Q: What does r²SCAN shifted to the HSE06 gap give for NpTh2Na3N6 (No. 12)?
A: The long-wavelength index of refraction is 2.49, the high-frequency relative permittivity is 6.19, the real refractive index (589 nm) is 2.69, the long-wavelength refractive-index anisotropy is 0.437, the refractive-index anisotropy at 589 nm is 0.518 and the photon energy at which the direct absorption coefficient reaches 1 μm⁻¹ is 2.59 eV.

Task: estimate the r2SCAN meta-GGA result for AlIr2ScLa (No. 119).
Answer: ε1 at 633 nm 7.7 and Im(ε) at 633 nm 17

Q: What does r2SCAN meta-GGA give for rhodium monoxide (No. 131)?
A: The μ_0M_s is 0.081 T and the DOS spin polarization at EF is -6 %.

Task: estimate the r2SCAN meta-GGA result for SrLaPt2Ga2 (P-3m1).
Answer: La 5d PDOS per atom integrated over occupied states 2.1, occupied La 5d band center relative to the Fermi level -2.86 eV, La 4f PDOS per atom integrated over occupied states 0.2, occupied La 4f band center relative to the Fermi level -2.19 eV, Pt 5d PDOS per atom integrated over occupied states 9.0 and occupied Pt 5d band center relative to the Fermi level -3.41 eV

Q: What does r2SCAN meta-GGA give for AlPd3Ca (No. 8)?
A: The spectral reflectance R(λ) at 450 nm is 50 %, the spectral reflectance R(λ) at 550 nm is 53 %, the spectral reflectance R(λ) at 633 nm is 56 % and the spectral reflectance R(λ) at 650 nm is 57 %.

Q: What does r2SCAN meta-GGA give for AlCo4Zr (No. 216)?
A: The formation energy per atom is -0.26 eV atom⁻¹.

Q: What does r²SCAN+rVV10 give for K3AtBr2 (No. 164)?
A: The hole effective mass in the ab plane is 1.5 m0.

Task: estimate the r2SCAN meta-GGA result for Zn6HfSc2 (No. 191).
Answer: g(EF) 0.54 per eV per atom

Task: estimate the r2SCAN meta-GGA result for WBaN3 (No. 5).
Answer: electron effective mass at 18° from the c axis 0.35 m0, electron mass in a direction 18° away from the perpendicular to the b–c plane 0.97 m0 and effective electron mass in the b direction 8.5 m0

Q: What does r²SCAN+rVV10 give for ordered Mg0.5Zn0.5Te (No. 122)?
A: The modulus of rigidity is 17.7 GPa, the modulus of elasticity in tension is 46.9 GPa, the Poisson coefficient is 0.33, the calculated density is 4.66 g/cm3, the B is 44.8 GPa and the universal anisotropy index A^U is 0.78.

Task: estimate the r2SCAN meta-GGA result for Ir7Nb (No. 225).
Answer: imaginary part of the interband dielectric function at 0.5 eV 78, imaginary part of the interband dielectric function at 0.75 eV 72, imaginary part of the interband dielectric function at 1 eV 51, imaginary part of the interband dielectric function at 1.25 eV 46, imaginary part of the interband dielectric function at 1.5 eV 48 and imaginary part of the interband dielectric function at 2 eV 42

Task: estimate the r²SCAN+U result for PuPb2KBr8 (No. 10).
Answer: nearest-neighbour bond length d(Pu–Br) 2.89 Å, nearest-neighbour bond length d(Pb–Br) 2.95 Å and nearest-neighbour bond length d(K–Br) 3.22 Å

Task: estimate the r²SCAN+rVV10 result for BiLaOS2 (No. 129).
Answer: calculated density 6.26 g/cm3

Task: estimate the r2SCAN meta-GGA result for SnNiHo (No. 189).
Answer: worst-axis ρ0λ 37.6 ×10⁻¹⁶ Ω m²

Q: What does r2SCAN meta-GGA give for AuLa2As2O (No. 12)?
A: The As 4s PDOS per atom integrated over occupied states is 1.6, the centroid of the occupied As 4s PDOS (E_VBM = 0) is -11.28 eV, the As 4p PDOS per atom integrated over occupied states is 3.7, the centroid of the occupied As 4p PDOS (E_VBM = 0) is -3.12 eV, the O 2p PDOS per atom integrated over occupied states is 4.7 and the centroid of the occupied O 2p PDOS (E_VBM = 0) is -4.46 eV.

Q: What does r2SCAN meta-GGA give for Tl5Mg4Rb (No. 123)?
A: The worst-axis ρ0λ is 61.4 ×10⁻¹⁶ Ω m².